Simulation summary

zinc at a Σ7 (0001) twist boundary in hexagonal close-packed ruthenium, 0.75 at/nm² of solute; r2SCAN (remark: this method missed its lab check); minimum segregation energy over all sites, relative to the most stable bulk Ru site (negative if bound): -0.67 eV